Calculated properties

Zr2Pd2Zn3 (space group C2/m) by r²SCAN -> free-carrier plasma frequency 3.73 eV, v_F,rms 3.96 ×10⁵ m/s, λ × ρ_0 15.9 ×10⁻¹⁶ Ω m², plasma frequency along the direction where it is lowest 3.22 eV, maximum plasma frequency 4.25 eV, best-axis ρλ 13.6 ×10⁻¹⁶ Ω m²